Computed values

RhAl (Pm-3m), free-standing 1.04 nm thick (100) film, 7 atomic layers, both faces Al-terminated
functional: r²SCAN
remark: the relaxation wasn't fully converged; magnetic here, unlike the bulk, perhaps spuriously
optimized spacing between layers 1 and 2, counted from the top surface: 1.412 angstrom
optimized spacing between layers 2 and 3, counted from the top surface: 1.550 angstrom
optimized spacing between layers 3 and 4, counted from the top surface: 1.499 angstrom

cubic NiSi$_2$ (Fm$\bar{3}$m), freestanding 1.24 nm (111) film, 12 atomic layers, Si termination top and bottom, bulk-truncated d$_{12}$(Si–Ni) = 0.78 Å, ordered F adatoms (8 nm⁻²) on the top face only
functional: r²SCAN
optimized spacing between layers 1 and 2, counted from the top surface: 0.892 angstrom
optimized spacing between layers 2 and 3, counted from the top surface: 0.511 angstrom
optimized spacing between layers 3 and 4, counted from the top surface: 1.707 angstrom

CoSi2 (Fm-3m), free-standing 1.13 nm thick (110) film, 6 atomic layers, with 5 F atoms/nm² adsorbed in an ordered layer on the top face
functional: r²SCAN
optimized spacing between layers 1 and 2, counted from the top surface: 1.777 angstrom
optimized spacing between layers 2 and 3, counted from the top surface: 1.882 angstrom
optimized spacing between layers 3 and 4, counted from the top surface: 1.870 angstrom

cubic Ir (Fm$\bar{3}$m), freestanding 3.11 nm (111) film, number of atomic layers N = 14
functional: r²SCAN
optimized spacing between layers 1 and 2, counted from the top surface: 2.174 angstrom
optimized spacing between layers 2 and 3, counted from the top surface: 2.210 angstrom
optimized spacing between layers 3 and 4, counted from the top surface: 2.234 angstrom